Computed values

According to DFT (r2SCAN), Ac1 Cd1 (Pm-3m, cubic) has a volume of 33.8 Å³/atom.

At the r2SCAN+U level, Ca1 O2 V1 (R-3m, rhombohedral) shows a volume of 11.6 Å³/atom.